Calculated properties

Calculations on an O atom (bonded to 4 In; to 3 In and 1 Zn without the defect; 2.81 Å from the defect) at interstitial H (charge -1; as a hydroxyl; nearest metals Zn at 2.3 Å, In at 2.6 Å, Zn at 2.9 Å, In at 2.9 Å and Ga at 2.9 Å) in InGaZnO4 (amorphous, low density, 5.53 g/cm³) with LAK on r2SCAN geometries (remark: such values missed their lab check; a learned potential made the glass; metals trap two of the electrons, and in HSE06 such forms are almost never as stable as charge +1) yield a ¹⁷O NMR quadrupolar coupling parameter C_Q of 2.23 MHz.
Calculations on the aqueous Si(OSiH3)2(OH)-OSiH3 + HF + H3O⁺ reaction (Si–O cleavage, SiO2 cluster model) (3 extra explicit H2O, [preassociated etchant] = 1 M, associative mechanism) with PBE0-D3(BJ)/SMD//B3LYP-D4 (remark: this method missed its lab check) yield a Gibbs free energy of the reactant complex relative to the separated reactants at 25 °C of 21.0 kJ/mol, a Gibbs free energy of the first transition state (Si-F bond formation and H transfer) relative to the separated reactants at 25 °C of 73.9 kJ/mol, a G_rel of the 1st intermediate (adduct, T = 25 °C, referenced to separated reactants) of 56.0 kJ/mol, a Gibbs energy ΔG of transition state 2 (transfer of hydrogen) relative to the infinitely separated reactants at 25 °C of 56.0 kJ/mol, a relative free energy at 25 °C of the adduct formed as the second intermediate, with the sum of the isolated reactants set to zero of 46.0 kJ/mol and a product-complex free energy at 25 °C, referenced to the free reactants of 20.2 kJ/mol.
Calculations on crystalline Si3Ge (P-4m2) with 7.5×10²⁰ cm⁻³ of B impurities at 2.08% Si-site occupancy (ordered alloy, periodic array of neutral dopants, site beside 4 Si, at the undoped r2SCAN lattice, site symmetry -42m, no spin-orbit coupling) with r2SCAN (remark: not checked against measurements; another form is close in energy, and other methods may prefer it) yield a M_rms·V_cell for dopant scattering of holes (q = 0.57 Å⁻¹, states 0.32 eV from Ev) of 34 eV Å³.
Calculations on POF3(ads) → PF3(ads) + O(ads) on Ir(111) with a preadsorbed PF3 density of 2.9 nm⁻² (lateral cell area: 1.03 nm²) with rev-vdW-DF2 (remark: this method missed its lab check on clean surfaces' barriers; any barrier to entering the layer is left out) yield an apparent activation barrier, referenced to the gas-phase reactant of -0.47 eV.
With r2SCAN+rVV10, we obtain for zinc blende AlN with Li on 16.7% of the cation sites and V on 16.7% of the cation sites (stress-free, one quasi-random Al32Li8V8N48 cell) (remark: not checked against measurements; a structure wasn't relaxed in its final electronic state; a structure has almost no gap, so the k-mesh may be too coarse; an electronic state is unsure; sensitive to the k-mesh or electronic state) a ΔE relative to wurtzite of 15.5 meV per formula unit.
With LAK on r2SCAN geometries, we obtain for a Zn atom (neighbours O at 1.95, 1.98, 2.08 and 2.18 Å; H at 1.73 Å; nearest metal Zn at 3.06 Å; 1.73 Å from the defect) at interstitial H (charge 0; as H on metal; nearest metals Zn at 1.7 Å, Zn at 2.0 Å, Zn at 3.0 Å, Zn at 3.2 Å and In at 3.3 Å) in a-InGaZnO (In:Ga:Zn = 1:1:4) (remark: a learned potential made the glass; the structure isn't a minimum in HSE06; the isotropic part lacks core polarization; this form is never the stable one in HSE06) a ⁶⁷Zn Fermi contact coupling constant of -71.2 MHz, a principal ⁶⁷Zn hyperfine coupling constant of smallest magnitude of -52.0 MHz, a principal ⁶⁷Zn hyperfine coupling constant of intermediate magnitude of -68.9 MHz and a ⁶⁷Zn hyperfine principal value (largest in magnitude) of -92.7 MHz.
Calculations on an O atom (bonded to 1 In, 1 Ga and 1 Zn; 2.92 Å from the defect) at interstitial H (charge +1; as a hydroxyl; nearest metals Zn at 2.5 Å, In at 2.5 Å, In at 2.6 Å, Ga at 2.7 Å and In at 3.1 Å) in a-InGaZnO (In:Ga:Zn = 2:1:1) with LAK on r2SCAN geometries (remark: such values missed their lab check; a learned potential made the glass) yield a ¹⁷O NMR quadrupolar coupling parameter C_Q of 3.61 MHz.
With r2SCAN, we obtain for an Au atom occupying a Si lattice site in beta-silicon nitride (q = -3, Au displaced from the lattice site after relaxation) a d(Au–N) for the nearest N atom among the neighbours of Au and of its original site of 2.01 Å, a stretching constant k(Au–N) for the nearest N among atoms neighboring Au or its starting site of 15.5 eV/Å², a d(Au–N) for the 2nd closest N neighboring Au or its starting site of 2.06 Å, an Au–N stretching force constant for the 2nd nearest N atom among the neighbors of Au and of its initial site of 14.1 eV/Å², an interatomic distance from Au to its 3rd nearest N among the neighbours of Au and of its original site of 2.27 Å and an Au–N bond-stretching force constant (3rd closest N atom among the neighbours of Au and of its original site) of 5.0 eV/Å².
Calculations on Ta in place of one Si atom 2.1 Å below the Ru/Si-terminated CsCl-type RuSi(110) surface with BEEF-vdW on rescaled rev-vdW-DF2 geometries (remark: the same calculation in rev-vdW-DF2 missed its lab check on pure metals) yield a substitution energy E_sub (Ta on the Si site, elemental solid reference states) of 0.12 eV and an impurity segregation energy, E(this site) − E(same site type 4.2 Å deep) of -0.34 eV.
Calculations on the gas-phase reaction Si(NMe2)3(OiPr) → Si(NMe2)3(OH) + propene with PBE0-D3(BJ) yield a magnitude of the imaginary vibrational frequency at the first-order saddle point of 1593 cm⁻¹, an internuclear distance of the partially broken C-H bond in the activated complex of 1.284 Å, an internuclear distance of the partially broken O-C bond in the activated complex of 2.068 Å and a dTS(O-H), forming bond of 1.379 Å.
Calculations on the dissociation of adsorbed SiH into adsorbed H and Si on Mo(110) with 7.1 preadsorbed SiCl per nm² (lateral cell area: 1.12 nm²) with optB88-vdW//rev-vdW-DF2 (remark: the same calculation in rev-vdW-DF2 missed its lab check on clean surfaces' barriers; the barrier may be far too high, as the top wasn't joined to the reactant; no saddle, as the path falls straight to the products) yield a proposed-path barrier height above the adsorbed initial state of 1.76 eV and an E_max(proposed path) − E(separately adsorbed products) of 1.04 eV.
With BEEF-vdW on rev-vdW-DF2 geometries, we obtain for an ordered monolayer of the aminosilane C22H49NSi (O-H* + R-SiMe2(NMe2) → O-SiMe2R* + HNMe2, R = octadecyl) on silanol-terminated alpha-quartz SiO2(0001) (9.7 OH nm⁻², all geminal) (3.25 molecules per square nanometre, with 2 in the computational cell) (remark: not checked against measurements) an energy of reaction per attached molecule starting from the unfunctionalised substrate and the gas (negative if downhill) of -0.87 eV.
With rev-vdW-DF2, we obtain for the clean MgO(100) surface with an adsorbed Pt_2 cluster (lowest-energy geometry found, no chemical reaction with the support) (remark: the same calculation in r2SCAN+rVV10 missed its lab check) an energy gain per atom on clustering of isolated adatoms (positive if clustering is favorable) of 0.41 eV, an energy required to detach a single atom from the cluster onto the bare surface as an isolated adatom of 0.83 eV and a per-atom energy with the bulk metal as zero of 2.84 eV.
With r2SCAN+rVV10, we obtain for perovskite (BaTiO3)_8 containing 1 substitutional Sn at Ti positions (fully relaxed, space group R3m) (remark: not checked against measurements) an effective coordination number (ECN) of titanium of 5.1, a maximum displacement of titanium atoms from their ideal sites of 0.19 Å, an avg. bond distance for Sn of 2.067 Å, a minimum bond length around Sn of 2.061 Å, an effective coordination number (ECN) of tin of 6 and a maximum displacement of tin atoms from their ideal sites of 0.05 Å.
With ωB97X-D3(BJ), we obtain for gaseous GeH2(OH)2⁻ (doublet, anion of: dihydroxygermane) (remark: the ion is at best metastable) a zero-point vibrational energy (ZPVE) of 1.099 eV, a smallest harmonic wavenumber of 95 cm⁻¹ and a highest ν_harm of 3865 cm⁻¹.
Calculations on the gas-phase reaction WCl5 + B(OH)(OSiH3)2 → W(OB(OSiH3)2)Cl4 + HCl (second reactant: a molecular model of boron's hydroxyl; surface modeled: silica) with transition-state theory with Eckart tunneling on PW6B95-D3(BJ)//ωB97X-D3(BJ) (remark: not checked against measurements; strong spin-orbit coupling is left out) yield a log10 of the high-pressure-limit rate constant (cm³ molecule⁻¹ s⁻¹) at 100 °C of -17.9, a log10 of the high-pressure-limit rate constant (cm³ molecule⁻¹ s⁻¹) at 200 °C of -17.4, a log10 of the high-pressure-limit rate constant (cm³ molecule⁻¹ s⁻¹) at 300 °C of -17.1 and a log10 of the high-pressure-limit rate constant (cm³ molecule⁻¹ s⁻¹) at 400 °C of -16.8.